When a Si3≡Si• dangling bond near the Al₂O₃/Si(001) interface (0.5 Å into the Si from interface 2, the lower (001) face of Si against Al2O3, total charge 0, reaction: Si• + HF → Si-F + H) is calculated with LC-ωPBE (remark: one path at one site in one model; the released atom ends up bonded, not free; an end point may not be fully relaxed; the path dips below its start; not checked against measurements), the energy of the initial state relative to the neutral dangling bond alone and HF in the gas is -0.24 eV.

We ran hybrid DFT (HSE06) on a threefold-coordinated Si atom (O_3≡Si•) near the interface of SiO₂ on polar 4H-SiC faces (4.6 Å into the amorphous SiO2 from interface 1, the Si face, (0001), of 4H-SiC against SiO2, total charge 0, reaction: Si• + HF → Si-F + H) (remark: one path at one site in one model; the released atom ends up bonded, not free; an end point may not be fully relaxed; the reactants have a lower arrangement; not checked against measurements) and found that its energy of the initial state relative to the neutral dangling bond alone and HF in the gas is -0.09 eV.

When a Si dangling bond (three O back bonds) near the SiO₂/Si(001) interface (model 3) (3.6 Å into the amorphous SiO2 from interface 2, total charge 0, reaction: Si• + HF → Si-F + H) is calculated with DFT (r2SCAN) (remark: one path at one site in one model; the released atom ends up bonded, not free; not checked against measurements), the energy of the initial state relative to the neutral dangling bond alone and HF in the gas is -0.46 eV, the energy of the transition state relative to the neutral dangling bond alone and HF in the gas is 0.55 eV and the reaction energy from separated reactants to separated products is -1.05 eV.

We ran HISS on N_2O≡Si dangling bond near the Si(001)/Si₄O₅N₂ interface (1.9 Å into the amorphous Si4O5N2 from interface 1, total charge 0, reaction: Si• + HF → Si-F + H) (remark: one path at one site in one model; the bonds that change differ from those named; the released atom ends up bonded, not free; may include a change elsewhere in the stack; not checked against measurements) and found that its energy of the initial state relative to the neutral dangling bond alone and HF in the gas is -0.28 eV, its energy of the transition state relative to the neutral dangling bond alone and HF in the gas is 0.89 eV and its reaction energy from separated reactants to separated products is -0.89 eV.